* Ti$_{2}$VSi$_{2}$Ge (space group No. 65): DFT-HSE06 calculated band gap 0.00 eV